Formula & Space group & System & Method & Remark & Result \\
\hline
α-Al2O3 & R-3c & Ge on Al's site next to Zr on Al's site, charge -2, atom: Zr with 6 O at 2.00 to 2.24 Å, part of the defect & r2SCAN ΔSCF & such values missed their lab check, which had only other elements & initial-state part of the Zr 3d shift (relative to Zr on Al's site at charge +1) -2.69 eV \\
amorphous ZrO2 on amorphous Al2O3 & - & Zr atom (bonded to 6 O at 2.00 to 2.40 Å and 1 Al at 3.20 Å; 2.0 Å from the defect's centre; 0.4 Å into the amorphous ZrO2 from the interface) at an O vacancy (charge +1; spin moment 1 μB; 0.5 Å into the amorphous Al2O3 from the interface) in a stack & PBEsol ΔSCF on HSE06 geometries & atoms' shifts narrowly missed their lab check; one small model of the interface & initial-state part of the Zr 3d shift (relative to the same atom without the defect) 0.20 eV; final-state (screening) part of the Zr 3d shift (relative to the same atom without the defect) -0.40 eV \\